Simulation summary

DFT-r2SCAN run on monoclinic Al₂Nb₂ZrHf₃(001) slab (space group Pm, #6) finished: specific surface energy = 1.94 J/m2